Simulation summary

bixbyite In2O3 (space group Ia-3), As on In's site, charge +2, on the In site with 6 O at 2.18 Å
functional: DFT-r2SCAN
remark: such values missed their lab check, which had only other elements
initial-state In 3d binding-energy shift from the perfect crystal (mean over 6 atoms 3.3 Å from the defect's centre): 0.86 eV
initial-state In 3d binding-energy shift from the perfect crystal (mean over 3 atoms 3.8 Å from the defect's centre): 0.71 eV

cleavage of the Si–Ge bond by aqueous HF2⁻ in the SiH3-GeH3 cluster model of SiGe, microsolvated by 3 extra waters, 1 mol/L etchant, associative route
functional: r²SCAN-D4/SMD//B3LYP-D4
remark: this method missed its lab check
Gibbs energy of the reactant complex relative to the separated reactants (25 °C): 28.8 kJ/mol
Gibbs energy of the first transition state relative to the separated reactants (Si-F forms, 25 °C): 57.1 kJ/mol
Gibbs energy of the first intermediate relative to the separated reactants (adduct, 25 °C): 50.9 kJ/mol
Gibbs energy of the second intermediate relative to the separated reactants (with the bond broken and a new group on the center, 25 °C): 65.2 kJ/mol
Gibbs energy of the third transition state relative to the separated reactants (2 H transfers, 25 °C): 73.3 kJ/mol
Gibbs energy of the product complex relative to the separated reactants (25 °C): -51.8 kJ/mol

pre-reaction complex for Ru(C6H6) + Si(OH)(NH2)3 → RuH(OSi(NH2)3)(C6H6) in the gas phase, triplet; second reactant: a molecular model of a silanol on nitride; surface modeled: silicon nitride
functional: ωB97X-D3(BJ)
H-O distance (bond that the reaction breaks): 0.97 Å
H-O Mayer bond order (bond that the reaction breaks): 0.89
Ru-H distance (bond that the reaction forms): 2.73 Å
Ru-H Mayer bond order (bond that the reaction forms): 0.04
Ru-O distance (bond that the reaction forms): 3.38 Å
Ru-O Mayer bond order (bond that the reaction forms): 0.00

GaEt3 adsorbed on α-cristobalite SiO2(101) with 2.4 OSiMe3 and 2.4 OH per nm², adsorbed without dissociation, 0.61/nm²
functional: RPBE-D3//r²SCAN+rVV10
remark: not checked against measurements; distant slab atoms move, so it may depend on the cell's size; one of several forms of this termination
adsorption energy (negative if bound): -0.61 eV

interstitial O2 molecule in amorphous In-Ga-Zn oxide (In:Ga:Zn = 1:4:1), vs. gas-phase O2, Fermi level set to the CB edge, site by a void, relaxed structure for q = 0: triplet O2, zero metal coordination on each O
functional: DD-PBE0
remark: a learned potential made the glass; not checked against measurements, and a related check on crystals missed; without dispersion; one site in one model
formation energy (charge 0): 1.35 eV
formation energy (charge -1): 0.17 eV
formation energy (charge -2): -1.05 eV

diamond cubic Si, Ge–vacancy pair, total spin moment of 1 μB in the +1 charge state and 0 μB in the 0 charge state
functional: HISS
remark: the spin is unsure; a lower electronic state was found; such values missed their lab check
effective phonon energy (charge +1, along the +1/0 configuration coordinate): 14 meV
relaxation energy (charge 0, from the geometry of charge +1): 0.61 eV
Huang Rhys factor (charge 0, from the geometry of charge +1): 46
effective phonon energy (charge 0, along the +1/0 configuration coordinate): 13 meV

SrHfO3 in the perovskite structure with 1 Al and 1 F substituting for Hf and O, respectively, per 8 f.u., stress-free P1 cell, most stable ordering found, pseudocubic frame with a ≤ b ≤ c, single-domain state at 0 K, strain held fixed
functional: r²SCAN+rVV10 with PBEsol's Born charges and ε∞
remark: this method missed its lab check
mean static permittivity: 28.0
static permittivity along a: 27.5
static permittivity along b: 26.6
static permittivity along c: 29.9

Hf(OtBu)4 adsorbed on amorphous Al2O3 with 7.2 OH per nm², adsorbed without dissociation, 0.45/nm²
functional: ωB97M-V//r²SCAN+rVV10
remark: not checked against measurements; partly dissociated, with a bond stretched by over 18%; one small patch, and a learned potential made the glass; the surface is metastable, as it has a lower form; a bond of the surface opens
adsorption energy (negative if bound): -2.38 eV